{"compound": "an SnS-type monolayer of PbGeTe2 (Ge and Te above, Pb and Te below)", "system": "relaxed from a polar start", "method": "DFT-PBEsol", "remark": "not checked against measurements", "metal-ion effective charge averaged over its polar off-centering [e]": 5.7}